Calculated properties

monoclinic GaP₂O₆F (C2/c) by DFT (r2SCAN) (remark: has imaginary modes) → most imaginary phonon frequency -176 cm-1, highest phonon frequency 1408 cm-1, highest longitudinal phonon frequency at gamma 1398 cm-1
monoclinic SbSeO₃F (P2₁/m) by r2SCAN+rVV10 (remark: has imaginary modes) → most imaginary phonon frequency -67 cm-1, highest phonon frequency 860 cm-1, highest longitudinal phonon frequency at gamma 860 cm-1
KYSnBr6 (P-31c) by r2SCAN+rVV10 (remark: has imaginary modes) → most imaginary phonon frequency -16 cm-1, highest phonon frequency 219 cm-1, highest longitudinal phonon frequency at gamma 219 cm-1
MnGeF4 (Pmn21) by r2SCAN+U (remark: has imaginary modes) → most imaginary phonon frequency -46 cm-1, highest phonon frequency 579 cm-1, highest longitudinal phonon frequency at gamma 577 cm-1
orthorhombic Mn₇C₃ (Pnma) by DFT (r2SCAN) (remark: has imaginary modes) → most imaginary phonon frequency -51 cm-1, highest phonon frequency 563 cm-1
monoclinic Tl₃Cs₂Br₅ (C2/m) by r2SCAN+rVV10 (remark: has imaginary modes) → most imaginary phonon frequency -16 cm-1, highest phonon frequency 124 cm-1, highest longitudinal phonon frequency at gamma 124 cm-1
cubic PtRb₂I₆ (Fm3̄m) by r2SCAN+rVV10 (remark: has imaginary modes) → most imaginary phonon frequency -16 cm-1, highest phonon frequency 184 cm-1, highest longitudinal phonon frequency at gamma 184 cm-1
BaCuTeF (P4/nmm) by DFT (r2SCAN) (remark: has imaginary modes) → most imaginary phonon frequency -32 cm-1, highest phonon frequency 328 cm-1, highest longitudinal phonon frequency at gamma 328 cm-1
Sr3P2O2S6 (P-3m1) by DFT (r2SCAN) (remark: has imaginary modes) → most imaginary phonon frequency -81 cm-1, highest phonon frequency 1146 cm-1, highest longitudinal phonon frequency at gamma 1146 cm-1
cubic NbHoBa₂O₆ (Fm3̄m) by DFT (r2SCAN) (remark: has imaginary modes) → most imaginary phonon frequency -69 cm-1, highest phonon frequency 812 cm-1
Ba6Bi3As (P21/c) by r2SCAN+rVV10 (remark: has imaginary modes) → most imaginary phonon frequency -12 cm-1, highest phonon frequency 156 cm-1, highest longitudinal phonon frequency at gamma 156 cm-1
Rb3TlF6 (I4/mmm) by DFT (r2SCAN) (remark: has imaginary modes) → most imaginary phonon frequency -118 cm-1, highest phonon frequency 493 cm-1
orthorhombic SnSr₂Se₃ (Immm) by r2SCAN+rVV10 (remark: has imaginary modes) → most imaginary phonon frequency -77 cm-1, highest phonon frequency 199 cm-1, highest longitudinal phonon frequency at gamma 199 cm-1
trigonal CuAgGeF₆ (P3̄1c) by DFT (r2SCAN) (remark: has imaginary modes) → most imaginary phonon frequency -45 cm-1
Sr(BF4)F (C2/c) by DFT (r2SCAN) (remark: has imaginary modes) → most imaginary phonon frequency -20 cm-1, highest phonon frequency 1160 cm-1, highest longitudinal phonon frequency at gamma 1160 cm-1
orthorhombic FeLa₂O₅ (Pnma) by r2SCAN+U (remark: has imaginary modes) → most imaginary phonon frequency -70 cm-1